formula; symmetry; functional; result; experiment
tetragonal F6PbSnSr; #129; r²SCAN+rVV10; "density 6.17 g/cm3; ΔE vs. competing phases 5 meV per atom; cohesive energy 4.65 eV/atom"; -
monoclinic lanthanum diiodide (LaI2); #12; r²SCAN+rVV10; "density 5.28 g/cm3; ΔE vs. competing phases 37 meV per atom; cohesive energy 4.00 eV/atom"; -
CdSb2O4; P21/m; r²SCAN+D4; "density 6.18 g/cm3; ΔE vs. competing phases 15 meV per atom"; -
LiNbCl6; R-3; r²SCAN+rVV10; "density 2.83 g/cm3; ΔE vs. competing phases 21 meV per atom; cohesive energy 3.73 eV/atom"; -
orthorhombic CuNb3PS4; #25; r²SCAN; "density 5.19 g/cm3; cohesive energy 5.33 eV/atom; DOS at EF 0.362 per eV per atom"; -
antifluorite potassium hexachloroplatinate; -; vdW-DF-cx; "density 3.49 g/cm3; ΔE vs. competing phases -138 meV per atom"; density 3.499 g/cm³
cubic thorium (Th); #223; GGA-PBE; "density 11.75 g/cm3; cohesive energy 6.15 eV/atom; DOS at EF 1.51 per eV per atom"; "Th (Fm-3m): cohesive energy 136.6 kcal/mol (atomization enthalpy at 298 K); Th (α, face-centred cubic, Fm-3m): density 11.72 g/cm³ (298 K)"
B20 iron germanide; -; r²SCAN; "density 8.10 g/cm3; ΔE vs. competing phases 164 meV per atom; cohesive energy 4.16 eV/atom; DOS at EF 0.30 per eV per atom"; -